Calculated properties

Task: estimate the LDA result for Ga₂B₂N₃As [P3m1, no. 156] (at p = 4 GPa).
Answer: cell volume per atom 11.0 Å^3/atom